DFT results

Tl3BiF6 [C2/m] by r2SCAN shifted to the HSE06 gap -> refractive index at 589 nm (at 14° from c) 1.86, refractive index at 589 nm (along b) 1.88, refractive index at 589 nm (at 49° from a) 1.88
FeTeS [No. 31] by r2SCAN shifted to the HSE06 gap -> refractive index at 589 nm (along a) 4.57, refractive index at 589 nm (along b) 5.02, refractive index at 589 nm (along c) 5.31
C4H10Cl2S2Zn [P21/c] by r2SCAN+rVV10 shifted to the HSE06 gap -> refractive index at 589 nm (at 4° from c) 1.71, refractive index at 589 nm (nearly perpendicular to the bc plane) 1.74, refractive index at 589 nm (along b) 1.78
Ba4SiAs4 [No. 137] by r2SCAN+rVV10 shifted to the HSE06 gap -> refractive index at 589 nm (across c) 3.22, refractive index at 589 nm (along c) 3.56
Sr2CuZn2P3 [P63/mmc] by r2SCAN shifted to the HSE06 gap -> refractive index at 589 nm (across c) 3.63, refractive index at 589 nm (along c) 3.35
Tl3USn2S6 [C2/m] by r2SCAN+rVV10 shifted to the HSE06 gap -> refractive index at 589 nm (along c) 3.50, refractive index at 589 nm (perpendicular to the bc plane) 3.67, refractive index at 589 nm (along b) 3.73
barium manganese fluoride (Ba2MnF6) [No. 164] by r2SCAN+U shifted to the HSE06 gap -> refractive index at 589 nm (across c) 1.59, refractive index at 589 nm (along c) 1.60
C4H8Cl3NO [No. 9] by r2SCAN+rVV10 shifted to the HSE06 gap -> refractive index at 589 nm (at 54° from a) 1.56, refractive index at 589 nm (along b) 1.65, refractive index at 589 nm (at 36° from c) 1.70